Calculated properties

Compound & Symmetry & System & Method & Result \\
\hline
TaNb2VO10 & Pm & - & HSE06 & theoretical E_gap 2.85 eV \\
In10P8SbAs & Pm & - & PET-MAD-S 1.6+D3(BJ) (machine-learned potential) & Debye temperature Θ_D from the average sound velocity 262.9 K \\
Pb2AlTaO6 & P4/mmm & - & WC & theoretical E_g (direct) 1.392 eV \\
yttrium nickel borocarbide & I4/mmm & +2% (001) biaxial strain & vdW-DF-cx & near-Fermi-level density of states (DOS, window half-width ≈ 0.2 eV) 0.426 states/eV per atom; energy relative to the unstrained structure 7.370 meV atom⁻¹; mean biaxial stress (tension positive) 4.863 GPa \\
Pt2AuAg & P2/m & -0.75% (001) biaxial strain & PBE & atomic volume 16.4 Å^3/atom \\
CoCu2Al & Cmmm & - & LDA & net magnetization 0.30 μB/atom \\
Pd & Fm-3m & - & LDA (VWN) & near-Fermi-level density of states (DOS, window half-width ≈ 0.2 eV) 2.246 states/eV per atom; average band velocity magnitude at E_F 2.787 10⁵ m/s \\
Ni3PdSi4 & Pm & - & PBEsol & atomic volume 12.5 Å^3/atom \\